Simulation summary

Calculations on CoPdTe4 (#12) with r2SCAN+rVV10 yield an elastic modulus c11 of 74.5 GPa, an elastic modulus c12 of 32.5 GPa, an elastic modulus c13 of 39.5 GPa, an elastic modulus c22 of 129 GPa, an elastic modulus c23 of 60.4 GPa and an elastic modulus c33 of 92.9 GPa.
Calculations on Li7P3S11 (#2) with r2SCAN yield a K/G of 2.33, a longitudinal speed of sound of 4.53 km s⁻¹, a transverse wave speed cT of 2.37 km s⁻¹, a vm of 2.65 km s⁻¹, a Debye temperature θD of 289 K and a κL,min of 0.69 W/m-K.
With r2SCAN, we obtain for Y2Rh5InGa2 (#127) a mean Bader atomic volume of yttrium of 14.4 Å³, a mean Bader atomic volume of rhodium of 20.0 Å³, a mean Bader atomic volume of indium of 17.3 Å³ and a mean Bader atomic volume of gallium of 12.2 Å³.
Calculations on C6H18Cl2N18O4Zn (#143) with r2SCAN+rVV10 yield a N 2p orbital occupancy per atom of 3.6, a centroid of the occupied N 2p PDOS (E_VBM = 0) of -5.11 eV, a H 1s orbital occupancy per atom of 0.5, a centroid of the occupied H 1s PDOS (E_VBM = 0) of -7.28 eV, a Cl 3p orbital occupancy per atom of 3.5 and a centroid of the occupied Cl 3p PDOS (E_VBM = 0) of -2.32 eV.
With r2SCAN, we obtain for ScNiAs (#186) a mean Bader effective charge QB of Sc of 1.56 e, a mean Bader effective charge QB of Ni of -0.44 e and a mean Bader effective charge QB of As of -1.12 e.
Calculations on CuAl3Se5 (#1) with r2SCAN yield a K/G of 1.66, a longitudinal speed of sound of 4.40 km s⁻¹, a transverse wave speed cT of 2.55 km s⁻¹, a vm of 2.83 km s⁻¹, a Debye temperature θD of 294 K and a κL,min of 0.65 W/m-K.
Calculations on Zn (#12) with r2SCAN yield a Zn 3d orbital occupancy per atom of 10 and a barycentre of the filled part of the Zn 3d band referenced to the Fermi energy of -8.02 eV.
Calculations on La5PdAg4 (#123) with r2SCAN yield a mean Bader atomic volume of lanthanum of 24.4 Å³, a mean Bader atomic volume of palladium of 28.5 Å³ and a mean Bader atomic volume of silver of 30.2 Å³.
Calculations on Ba3AgO (#12) with r2SCAN+rVV10 yield a bulk modulus B of 18 GPa.
Calculations on La2RhGa7 (P-4m2) with r2SCAN yield an optical dielectric constant (real part, 633 nm) of -6.6 and an imaginary part of the relative permittivity at 633 nm of 34.
With r2SCAN, we obtain for ZnGaAl (Amm2) a zinc 3d density of states at the Fermi energy per eV per zinc atom of 0.011, a gallium 4s density of states at the Fermi energy per eV per gallium atom of 0.093, a gallium 4p density of states at the Fermi energy per eV per gallium atom of 0.34 and an aluminum 3p density of states at the Fermi energy per eV per aluminum atom of 0.22.
Calculations on Mg2Ir5SiB2 (#127) with r2SCAN yield a R at λ = 450 nm of 46 %, a R at λ = 550 nm of 44 %, a R at λ = 633 nm of 42 % and a R at λ = 650 nm of 41 %.
Calculations on ScNiAl4 (#63) with r2SCAN yield an unscreened plasma energy of the conduction electrons of 4.28 eV, a lowest principal unscreened plasma frequency of 2.66 eV, a ħω of the lowest plasmon of 15.89 eV, a solar energy absorption of an opaque layer of 38 %, a light transmittance τv of a 10 nm layer of 16 % and a spectral extent of optical hyperbolicity of 0.00 eV.
With r2SCAN+U, we obtain for HoCrTeO6 (#163) an elastic modulus c11 of 313 GPa, an elastic modulus c12 of 135 GPa, an elastic modulus c13 of 112 GPa, an elastic modulus c33 of 206 GPa, an elastic modulus c44 of 94.7 GPa and an elastic modulus c15 of 23.4 GPa.
Calculations on PdSb2O4 (#130) with HSE06 yield a calculated electronic band gap of 1.15 eV.
Calculations on YMgPtZn (F-43m) with r2SCAN yield a g(EF) of 0.50 per eV per atom.